DFT results

monoclinic Ti3SeS2 in Cm, #8, substitutional tin impurity at the titanium site (Sn_Ti) (next to 3 S and 3 Se), 1 in every 18 substituted
functional: GFN1-xTB (tight binding)
density of states within about 0.4 eV of the Fermi level: 2.436 states/eV per atom